r2SCAN+rVV10 run on rhombohedral Lu2SnAt2 [R-3m] finished: me* (∥ ab) = 0.23 m0, electron effective mass along the c axis = 41 m0
r2SCAN run on tetragonal Hf2FeAu [P4/mmm] finished: total DOS at the Fermi energy calculated with SOC = 0.59 per eV per atom